{"formula": "triclinic GaAlCs2C4O12", "sg": "P-1", "case": "under uniaxial strain of -1% in the [100] direction", "xc": "mBJ", "median optical excitation energy [eV]": 15.42}
{"formula": "tetragonal BiZnNO", "sg": "P4/nmm", "case": "at a pressure of 12 GPa", "xc": "r2SCAN-L", "median optical excitation energy [eV]": 4.464}
{"formula": "monoclinic Ag2MgGeSe4", "sg": "C2", "xc": "HSE06", "median optical excitation energy [eV]": 5.994}
{"formula": "cotunnite hafnium(IV) oxide", "sg": "Pnma", "case": "under uniaxial strain of +2% in the [010] direction", "xc": "PBEsol", "median optical excitation energy [eV]": 8.725, "strain energy per atom [meV atom⁻¹]": 3.314, "stress along the uniaxial loading direction (positive for tension) [GPa]": 5.617}
{"formula": "gamma-Si3N4", "sg": "Fd-3m", "case": "+3% biaxial strain in the (111) plane", "xc": "TM", "median optical excitation energy [eV]": 9.654, "strain energy per atom [meV atom⁻¹]": 35.46, "mean in-plane stress σ∥ (positive = tensile) [GPa]": 21.96}
{"formula": "HF", "sg": "Fm-3m", "case": "at 1.5 GPa", "xc": "r2SCAN-L", "median optical excitation energy [eV]": 7.610}
{"formula": "trigonal BiInCsH", "sg": "P3m1", "xc": "r2SCAN+rVV10", "median optical excitation energy [eV]": 2.548}
{"formula": "rhombohedral Ga2MgSiO6", "sg": "R3", "xc": "HSE06+BSE", "median optical excitation energy [eV]": 10.55}
{"formula": "tetragonal sodium hydroselenide", "sg": "P4/nmm", "xc": "r2SCAN+D3(BJ)", "median optical excitation energy [eV]": 7.092}
{"formula": "monoclinic SnHgAg2S2Se2", "sg": "Cm", "xc": "r2SCAN+D3(BJ)", "remark": "doubtful", "median optical excitation energy [eV]": 3.201}
{"formula": "BaSrLaBiO6", "sg": "Cm", "xc": "rMS-RPBEl", "median optical excitation energy [eV]": 7.629}
{"formula": "Sr2BiSbO6", "sg": "R-3", "xc": "HLE17", "median optical excitation energy [eV]": 7.304}
{"formula": "4H-zinc monosulfide", "case": "+1% (11-20) biaxial strain, out-of-plane dimension fixed", "xc": "PBEsol", "median optical excitation energy [eV]": 6.079, "strain energy per atom [meV atom⁻¹]": 1.867, "mean in-plane stress σ∥ (positive = tensile) [GPa]": 1.759}
{"formula": "trigonal Al5InAs4P2", "sg": "P3m1", "xc": "HSE06+BSE", "median optical excitation energy [eV]": 4.457}
{"formula": "orthorhombic ordered Cd0.75Hg0.25S", "sg": "Amm2", "case": "biaxial ε∥ = -0.75%, (010) plane", "xc": "v2-sregTM", "median optical excitation energy [eV]": 5.252}
{"formula": "W2AlInO8", "sg": "Cm", "xc": "r²SCAN", "median optical excitation energy [eV]": 5.764}
{"formula": "tetragonal TiHfGe2O8", "sg": "I-4", "case": "biaxial ε∥ = +0.8%, (001) plane", "xc": "PBEsol", "median optical excitation energy [eV]": 7.043, "strain energy per atom [meV atom⁻¹]": 1.754, "mean in-plane stress σ∥ (positive = tensile) [GPa]": 3.920}
{"formula": "rhombohedral K5H4F", "sg": "R-3m", "xc": "PBEsol", "median optical excitation energy [eV]": 6.380}
{"formula": "tetragonal VSc2AsO8", "sg": "I-4", "xc": "PBEsol", "median optical excitation energy [eV]": 6.597}
{"formula": "MgCdAgInS4", "sg": "Cm", "case": "+3.6% shear strain between [001] and [010]", "xc": "PBEsol", "median optical excitation energy [eV]": 5.153, "strain energy per atom [meV atom⁻¹]": 1.530, "shearing stress [GPa]": 0.574}
{"formula": "Ca2ZnO2I2", "sg": "C2/m", "xc": "r²SCAN", "median optical excitation energy [eV]": 7.182}
{"formula": "trigonal AcLi2NaP2", "sg": "P-3m1", "case": "under uniaxial strain of +1.6% in the [0001] direction", "xc": "PBEsol", "median optical excitation energy [eV]": 3.441, "strain energy per atom [meV atom⁻¹]": 1.192, "stress along the uniaxial loading direction (positive for tension) [GPa]": 1.249}
{"formula": "orthorhombic elemental nitrogen", "sg": "Immm", "case": "at a pressure of 3 GPa", "xc": "LAK", "median optical excitation energy [eV]": 11.73}
{"formula": "cubic inverse perovskite Ca3GeO", "case": "at a pressure of 4 GPa", "xc": "LAK", "median optical excitation energy [eV]": 2.373}